Calculated properties

Within r2SCAN, MoIrGe2 (P21, monoclinic) is found to have a formation energy of -0.14 eV/atom.

MgTiCo6C2 (P4/mmm, tetragonal) was studied in MACE-MPA-0 (machine-learned potential), where its formation energy equals -0.18 eV/atom.

Li2Mg2NP (R3m, rhombohedral) was studied in PBE (remark: doubtful: it includes the strain energy of another functional's geometry), where its formation energy equals -0.59 eV/atom.

In2Ga5As7 (Cm, monoclinic) (Cm chemical order, 33% hetero-pairs) was studied in PBE, where its formation energy equals -0.31 eV/atom.

Within MS2, WReS4 (P-6m2, hexagonal) (remark: doubtful: it includes the strain energy of another functional's geometry) is found to have a formation energy of -0.51 eV/atom.

Within PET-OMat-S (machine-learned potential), Sn3C2Ge (P3m1) (remark: doubtful: it includes the strain energy of another functional's geometry) is found to have a formation energy of 0.72 eV/atom.

Within PET-OMat-S (machine-learned potential), TaMo3N4 (R-3m, rhombohedral) is found to have a formation energy of -0.32 eV/atom.

Within PBE+D4, LiAuAsCl (Pmmn, orthorhombic) (remark: doubtful: it includes the strain energy of another functional's geometry) is found to have a formation energy of -0.71 eV/atom.